With PET-MAD-S 1.6 (machine-learned potential), we obtain for Ru2Ir2CuAl3 (space group I-4m2, No. 119) a formation energy of -0.60 eV/atom.

Calculations on ordered SrSe0.75S0.25 (space group Pm-3m, No. 221) with LAK yield a volume of 30.7 Å³/atom.